First-principles data

Formula; Symmetry; Case; Method; Result
BaCuInS₃; Cmcm; -; DFT-r2SCAN; "mean Bader basin volume (Ba) 25.7 Å³; mean Bader basin volume (Cu) 12.9 Å³; mean Bader basin volume (In) 15.1 Å³; mean Bader basin volume (S) 26.5 Å³"
AgGa7Al3; P3m1; -; DFT-r2SCAN; volume 17.9 Å³/atom
vaterite CaCO₃; C2/c; -; DFT-r2SCAN; "hole mass (normal to the ab plane) 7.8 m_e; hole mass (along b) 20 m_e; hole mass (along a) 26 m_e"
Li₂PtCl₄; P4/mmm; -; r2SCAN shifted to the HSE06 gap; "calculated onset above band gap 2.61 eV; onset of direct absorption at 10 per μm 5.16 eV; direct absorption at 589 nm 0.00 per μm; efficiency of an ideal solar cell 0.5 μm thick by direct absorption 0.1 %"
Cu₃P; P3̄m1; -; DFT-r2SCAN; "colour CIELAB (L*) 78; colour CIELAB (a*) 0.00; colour CIELAB (b*) 6; colour CIELAB (C*) 6"
BaNiZn₃; Cmcm; -; DFT-r2SCAN; "states at the Fermi level per eV per atom of its element (Ba 5d) 0.79; states at the Fermi level per eV per atom of its element (Ni 3d) 0.41; states at the Fermi level per eV per atom of its element (Zn 3d) 0.007"
ZnUF₆; C2/m; -; r2SCAN+U; "electron density of states mass 4.4 m_e; effective density of conduction states at 300 K 2.3e+20 per cm³; distance to the next conduction band of its spin 0.07 eV; distance to the conduction bottom of the other spin 0.77 eV; hole density of states mass 25 m_e; effective density of valence states at 300 K 3.1e+21 per cm³"
CaRuO₃; R3̄c; Mössbauer signal from 99Ru nuclei; DFT-r2SCAN; "isomer shift against Ru metal (Ru) -0.29 mm/s; quadrupole coupling (Ru) -0.09 mm/s; field gradient Vzz (Ru) -1.18 ×10²¹ V/m²; field gradient's asymmetry (Ru) 0.00"